Simulation summary

Formula	Space group	Theory	Width of hyperbolic range [eV]	Mean interband ε2 from 800 to 2500 nm
MgBi2	Cmcm	r2SCAN+rVV10	0.00	42
Ti3PtO	Cmcm	r2SCAN	0.00	45
Pd2CuZn3Al3	P-62m	r2SCAN	0.00	46
La2Rh4AgSn3	P-4m2	r2SCAN	0.00	35